First-principles data

Crystal & Space group & Method & Result \\
\hline
YMgAuO3 & P21/c & r²SCAN & atomic volume 14.4 Å³/atom \\
NbPt3Si & P4/nmm & r²SCAN & atomic volume 15.7 Å³/atom \\
B$_9$C$_3$F$_{15}$ & R$\bar{3}$, #148 & rev-vdW-DF2 & E$_{form}$ -2.10 eV/atom \\
Co$_3$WN$_5$ & P6$_3$mc, #186 & r²SCAN & E$_{form}$ -0.07 eV/atom \\